{"formula": "Pd6Pt2ZnCd3", "sg": "I4mm", "xc": "r2SCAN", "Debye temperature from elastic constants [K]": 269.8}